First-principles data

Q: What does r2SCAN give for Ba7Sc(BO3)6 (R-3)?
A: The calculated band-gap energy is 0.00 eV.